Calculated properties

Q: What does r2SCAN+rVV10 give for the reaction Ru(EtCp)2 → C14H17Ru* + H* (by C-H scission, with the H going to the surface's N; Ru(EtCp)2 = bis(ethylcyclopentadienyl)ruthenium) on bare c-TaN(100) (distorted) (1.54 nm² supercell) (remark: a structure isn't fully relaxed; the ideal slab's distortion is peculiar to this cell)?
A: The length of the new H-N bond in the product is 1.03 Å.